* (001) orthorhombic SnIn surface in Pmmn, t_film = 20.1 Å: HISS calculated energy gap 0.00 eV; vs experiment: bulk SnIn (phase not stated): band gap 0 eV (a metal, no gap)
* (010) orthorhombic Pt₂Y₇Se₂ surface in Imm2, t_film = 22.6 Å: HSE06 hybrid DFT (remark: doubtful: it includes the strain energy of another functional's geometry) surface formation energy 1.48 J m⁻²
* hexagonal SnGaZr₄N₂ in P-6m2, neutral Zr self-interstitial (Zrᵢ), supercell size: 32 atoms, reference: pure elements: r2SCAN meta-GGA (remark: doubtful) defect formation enthalpy ΔHf 1.60 eV
* monoclinic SnCl₂ in C2/m, sheet, 1-layer-thick film: r2SCAN+rVV10 cleavage energy 0.33 J m⁻²
* monoclinic MoInO₄F in C2/m: HSE06 hybrid DFT calculated largest spacing between adjacent energy levels near the Fermi level 5.557 eV, calculated HOMO-LUMO energy gap ΔEHL 5.557 eV
* tetragonal CuAg₄ in P4/mmm: r2SCAN meta-GGA cell volume per atom 16.1 Å3/atom
* orthorhombic Ni₅B₃ in Fmmm: BEEF-vdW near-Fermi-level density of states (DOS, window half-width ≈ 0.4 eV) 0.492 states/eV per atom
* tetragonal GaCo₂Zr₅ in I4/mcm, Li-on-Ga substitution (Li_Ga), 1 out of 4: PET-MAD-S 1.6 (machine-learned potential) (remark: doubtful: it relaxed to a cell whose proportions differ from the given one's by over 8%) substitution energy 2.07 eV
* cubic Y₄CaSrO₈ in F-43m: DFT (PBEsol) heat of formation -3.43 eV atom⁻¹
* wolframite-type ScNbO4 in P2/c, Ir substituting for Sc, 1 in 8: rev-vdW-DF2 (remark: doubtful: it includes the strain energy of another functional's geometry) substitution energy 8.51 eV
* orthorhombic Zn₂Mg₆Se₅STe₂ in Fmm2: r2SCAN meta-GGA energy relative to the composition-weighted average of Mg₃ZnSe₃Te and Mg₃ZnS₃Te in their Pmm2 forms -0.436 meV/atom
* trigonal Ni₂Co₇Fe in P3m1, Ru-on-Co substitution (Ru_Co) (site 2 of 7), 3.57% Ru-doped: r2SCAN meta-GGA cell parameter a 2.486 angstrom, c-axis length 20.32 angstrom, average of the 12 shortest interatomic distances from the doping site 2.507 angstrom, change in average atomic volume 1.003 %